First-principles data

Task: estimate the PBEsol result for Zr diffusion along the (11$\bar{2}$1)[1$\bar{1}$00] symmetric tilt grain boundary in hcp Ru (remark: the same calculation in r2SCAN missed its lab check).
Answer: energy of the substitutional Zr above the most stable state of Zr there 0.00 eV and energy of the pair of substitutional Zr and a vacancy on Ru sites above the most stable state of Zr there 1.36 eV

Q: What does r2SCAN give for Zr diffusion along the Cu(111)/β-Si$_3$N$_4$(0001) coincidence interface (9:1 surface unit cells, twist angle 0°, in-plane strain in Si$_3$N$_4$ of -0.3% and -0.3%) (remark: this method missed its lab check; an idealized interface)?
A: The energy of the substitutional Zr above the most stable state of Zr there is 0.32 eV and the energy of the Zr interstitial or interstitialcy above the most stable state of Zr there is 0.64 eV.

Task: estimate the r2SCAN result for Zr diffusion along the Σ3 (111)[1-10] symmetric tilt grain boundary in fcc Al (remark: this method missed its lab check).
Answer: energy of the substitutional Zr above the most stable state of Zr there 0.00 eV and energy of the pair of substitutional Zr and a vacancy on Al sites above the most stable state of Zr there 0.47 eV